Simulation summary

the reaction MoO2Cl2(g) + CH3OH(g) → Mo(s) + CO2(g) + 2 HCl(g) + H2O(g) by ωB97M-V with measured sublimation enthalpies (remark: this method missed its lab check) => ΔH(298 K) of reaction -0.59 eV
reaction Ru(acac)2(CO)2(g) + 18 H2O(g) → Ru(s) + 12 CO2(g) + 25 H2(g), acac: acetylacetonate by ωB97M(2) with measured sublimation enthalpies (remark: the same calculation in ωB97M-V missed its lab check) => ΔH(298 K) of reaction 7.76 eV